Simulation summary

Compound, System, Method, Remark, Result
the gas-phase reaction GeF4(py) → GeF4 + pyridine, py: pyridine, a collision-limit estimate on ωB97M-V//PBE0-D3(BJ), not checked against measurements, log10 of an upper bound on the high-pressure rate constant in s⁻¹ at 200 °C 9.0; log10 of an upper bound on the high-pressure rate constant in s⁻¹ at 300 °C 10.5; log10 of an upper bound on the high-pressure rate constant in s⁻¹ at 400 °C 11.5
a-In–Ga–Zn–O with cation ratio In:Ga:Zn = 4:1:1, "In atom (bonded to 6 O at 2.15 to 2.26 Å), melt-quench model no. 2, without defects", LAK on r2SCAN geometries, "such values missed their lab check, which had only other elements; a learned potential made the glass", ¹¹⁵In C_Q 196 MHz
"F⁻-assisted reaction Si(OSiH3)F2-OSiH3 + H2O (aq, Si-O cleavage, SiO2 cluster model)", "microsolvated by 3 extra waters, 1 mol/L etchant, associative route", ωB97M-V/SMD//B3LYP-D4, this method missed its lab check; the change with temperature is unreliable, "effective activation Gibbs energy at 80 °C (maximum rise above the lowest preceding minimum, reactants included) 53.1 kJ mol⁻¹; per-bond log10 TST rate (rate in s⁻¹) for 1 M etchant at T = 80 °C 5.0"
bare Rh(111) slab, "N atom (bonded to N and C, and to Rh of the surface) of intact adsorbed benzotriazole, 1.01 nm⁻² coverage", r2SCAN ΔSCF on r2SCAN+rVV10 geometries, not checked against measurements, "core-level N 1s binding-energy shift (relative to N bonded to N and C in gaseous benzotriazole, after adding the adsorbate-free surface's work function) -1.50 eV; initial-state part of the N 1s shift (relative to N bonded to N and C in gaseous benzotriazole, after adding the adsorbate-free surface's work function) 2.09 eV; final-state (screening) part of the N 1s shift (relative to N bonded to N and C in gaseous benzotriazole, after adding the adsorbate-free surface's work function) -3.59 eV"